[MACE-MPA-0 (machine-learned potential)] Zr2PdMn3Al2 in #156: wavenumber of the lowest-lying optical phonon at the Brillouin zone centre (negative if imaginary) = 86.41 1/cm